Computed values

1. bare ruthenium(0001), reaction Hf(MeCp)2Me(OMe) → C14H19HfO* + H* (by C-H scission; Hf(MeCp)2Me(OMe) = methoxo(methyl)bis(methylcyclopentadienyl)hafnium) at a full inhibitor layer of bis(dimethylamino)dimethylsilane (bound by SiMe2(NMe2)2 → SiC6H17N2* + ½ H2; 1.9 per nm²), surface cell area 1.57 nm², p = 10 Pa: transition-state theory on optB88-vdW//r2SCAN+rVV10 (remark: not checked against measurements; the inhibitors move aside, over an unknown barrier; with estimated vibrations) Arrhenius activation energy of the reaction from the adsorbed state (250 °C) 1.48 eV, log10 of the rate constant of the reaction from the adsorbed state in s⁻¹ (250 °C) -3.8, log10 of the reverse rate constant in s⁻¹ (250 °C) 7.0, log10 of the reaction probability per collision (250 °C) -13.9
2. Si, Co at an interstitial site next to a substitutional B impurity, charge 0, spin 1, about C3v symmetry, nucleus: Si with 4 Si at 2.35 to 2.36 Å, 4.54 Å from the atom with the most spin, mean of 3 alike: DFT-HSE06 (remark: the isotropic part lacks core polarization) principal ²⁹Si hyperfine value (smallest in size) -3.16 MHz, principal ²⁹Si hyperfine value (middle in size) -3.29 MHz, principal ²⁹Si hyperfine value (largest in size) -4.57 MHz
3. a rearranged form of amorphous SiO2 with OH, after adsorbing 1.4 HF per nm², 1.45 nm² cell: r2SCAN+rVV10 (remark: a rebuilt layer, which a real surface needn't reach; one patch of a glass that a learned potential made) mean Bader charge before the modification (surface Si bonded to 1 F of the added atoms) 3.35 e, mean Bader charge after the modification (surface Si bonded to 1 F of the added atoms) 3.37 e, mean length of the intact back bonds to O before the modification (surface Si bonded to 1 F of the added atoms) 1.625 Å, mean length of the intact back bonds to O after the modification (surface Si bonded to 1 F of the added atoms) 1.610 Å
4. ionization equilibrium [Co(NO3)(H2O)5]⁺ ⇌ H⁺ + [Co(NO3)(OH)(H2O)4] in aqueous media, ligand, in any protonation state: nitrate: LC-ωPBE-D3(BJ)/SMD//B3LYP-D4 with no outer waters and a literature proton hydration energy (remark: the same calculation in ωB97M-V/SMD missed its lab check; the method's mean absolute error on like measurements is 4.1 log units) pKa at 25 °C 11.8